Computed values

When MnNiO2 [Cmmm, no. 65] (at 4 GPa) is calculated with HSE06, the magnetic moment per atom is 1.25 μ_B/atom.

When Y3As2Bi [P-3m1, no. 164] (-1.6% biaxial strain in the (0001) plane) is calculated with PET-OMat-S (machine-learned potential) (remark: without LO-TO splitting), the highest-frequency Γ mode without LO–TO splitting is 193 cm^-1.

We ran PBEsol+SOC on Lu2AsO2 [I4/mmm, no. 139] and found that its computed VBM–CBM gap is 0.00 eV.

When ErAuCu4 [F-43m] (-1.2% biaxial strain in the (001) plane) is calculated with PBEsol, the atomic volume is 14.2 Å3/atom.

When Lu3GeS2 [P-3m1] is calculated with PET-OMAD-S (machine-learned potential), the modulus of rigidity (Hill average) is 22.43 GPa, the aggregate Young's modulus Y (VRH) is 60.50 GPa, the c11 is 95.68 GPa, the c12 is 40.03 GPa, the c13 is 62.69 GPa and the c33 is 80.10 GPa.

When L10 TaIr (+1% uniaxial strain along [100]) is calculated with PBEsol, the density of states within about 0.2 eV of the Fermi energy is 0.727 states/eV per atom, the average electron speed at the Fermi level is 6.409 10⁵ m/s, the E_strained − E_unstrained is 1.830 meV per atom and the uniaxial stress (tension positive) is 3.655 GPa.

When LiYAuIn [F-43m, no. 216] (on the lattice of LiYAuAl) is calculated with PBEsol, the computed VBM–CBM gap is 0.26 eV.

When AgLa2Y [P4mm, no. 99] is calculated with LDA, the enthalpy of formation is -0.13 eV atom⁻¹.